The (10-10) face of V3Ba5O12F apatite (BaO2-terminated, with Ba2O beneath, from the bulk band edges) was studied in r²SCAN, where its ionization potential (IP) equals 5.84 eV. Within r²SCAN, the (20-1) surface of Cu2In2SiS6 (Cc) (ending in half a plane of S over S, from the bulk band edges) is found to have an ionization potential (IP) of 5.77 eV.